[GGA-PBEsol] Ba2ZrFeO6 [Fm-3m] (remark: doubtful): softest optical mode frequency at q = 0 (negative if unstable) = 128.8 cm⁻¹
[rev-vdW-DF2] rhombohedral AlAuS2 [R-3m]: softest optical mode frequency at q = 0 (negative if unstable) = 86.11 cm⁻¹, direction-averaged lattice contribution to the thermal conductivity at room temperature = 16.04 W/(m K), κL (⊥ c, 300 K) = 13.27 W/(m K), lattice thermal conductivity κL along c at room temperature = 21.60 W/(m K), average lattice thermal conductivity of the isotopically pure crystal at room temperature = 16.10 W/(m K)
[GGA-PBEsol] rhombohedral AgBi4LaS8 [R3m], at the lattice parameters of LaIn4AgS8: softest optical mode frequency at q = 0 (negative if unstable) = -36.64 cm⁻¹
[HSE] trigonal C2Zr3 [P-3m1], ε_biax = +1.5% in the (11-20) plane: softest optical mode frequency at q = 0 (negative if unstable) = 116.1 cm⁻¹
[MACE-MPA-0 (machine-learned potential)] tetragonal PdTa2 [P4/nmm]: softest optical mode frequency at q = 0 (negative if unstable) = 76.29 cm⁻¹
[HSE12] trigonal C4HfSiW2 [P3m1]: softest optical mode frequency at q = 0 (negative if unstable) = 75.27 cm⁻¹
[r²SCAN] monoclinic AlAs2GaIn2Sb2 [Pm], ε_biax = +3% in the (001) plane: softest optical mode frequency at q = 0 (negative if unstable) = 45.93 cm⁻¹
[PET-MAD-S 1.6 (machine-learned potential)] tetragonal PbSi5Sn2 [P-42m]: softest optical mode frequency at q = 0 (negative if unstable) = 57.21 cm⁻¹
[HSE06+D3(BJ)] Bi2Te3-type In2Te3 [R-3m], +2.4% uniaxial strain along [0001]: softest optical mode frequency at q = 0 (negative if unstable) = -43.00 cm⁻¹
[GFN1-xTB (tight binding)] Nb [Fddd] (remark: doubtful: it relaxed to a cell whose proportions differ from the given one's by over 8%): softest optical mode frequency at q = 0 (negative if unstable) = 57.28 cm⁻¹
[MACE-MPA-0 (machine-learned potential)] 2H delafossite AlCuO2: softest optical mode frequency at q = 0 (negative if unstable) = 74.26 cm⁻¹
[PET-OMat-S (machine-learned potential)] orthorhombic Ag3GaIn2Pd3Pt3 [Cmm2]: softest optical mode frequency at q = 0 (negative if unstable) = 67.41 cm⁻¹
[rVV10] rhombohedral N9Sb [R-3]: softest optical mode frequency at q = 0 (negative if unstable) = 60.88 cm⁻¹
[r²SCAN] half-Heusler TiPtGe [F-43m], -0.75% uniaxial strain along [110]: softest optical mode frequency at q = 0 (negative if unstable) = 197.1 cm⁻¹, average high-frequency dielectric constant = 17.42, zero-frequency electronic refractive index (directional average) = 4.173
[GGA-PBEsol] orthorhombic B4P3Sb [Amm2]: softest optical mode frequency at q = 0 (negative if unstable) = 128.2 cm⁻¹, direction-averaged lattice contribution to the thermal conductivity at room temperature = 162.8 W/(m K), average lattice thermal conductivity of the isotopically pure crystal at room temperature = 185.2 W/(m K)
[GGA-PBEsol] rhombohedral Au3CsRb2Sb2 [R-3m], at the lattice parameters of CsRb2Au3As2: softest optical mode frequency at q = 0 (negative if unstable) = 35.58 cm⁻¹
[GGA-PBEsol] rhombohedral Ag4As2Ca [R-3m]: softest optical mode frequency at q = 0 (negative if unstable) = 58.88 cm⁻¹
[PET-MAD-S 1.6 (machine-learned potential)] hexagonal B2SeSnV4 [P-6m2]: softest optical mode frequency at q = 0 (negative if unstable) = 94.16 cm⁻¹
[GGA-PBEsol] rock-salt CTa [Fm-3m], ε_biax = -1.5% in the (110) plane: softest optical mode frequency at q = 0 (negative if unstable) = 564.8 cm⁻¹
[DFT-LDA] orthorhombic S2Si, -3% uniaxial strain parallel to [100] (remark: doubtful: it relaxed to a cell whose proportions differ from the given one's by over 8%): softest optical mode frequency at q = 0 (negative if unstable) = 88.78 cm⁻¹
[HSE] tetragonal BiF2SbSr2Zn2 [P4mm]: softest optical mode frequency at q = 0 (negative if unstable) = 41.10 cm⁻¹
[GGA-PBEsol] hexagonal AgSbSr [P-6m2]: softest optical mode frequency at q = 0 (negative if unstable) = 52.79 cm⁻¹
[PET-OMat-S (machine-learned potential)] rhombohedral SnV [R-3m], at the lattice parameters of SiSn: softest optical mode frequency at q = 0 (negative if unstable) = -113.0 cm⁻¹
[GGA-PBEsol] orthorhombic ordered LuP0.75Sb0.25 [Cmmm]: softest optical mode frequency at q = 0 (negative if unstable) = 72.35 cm⁻¹